{"formula": "Mo1 Nb1 Si8 W2", "sg": "P2/m", "case": "neutral missing Si atom (VSi) (next to 2 Mo, 5 Si and 3 W), 24-atom simulation cell, with respect to the elemental phases", "xc": "PET-OMat-S (machine-learned potential)", "formation energy [eV]": 2.7}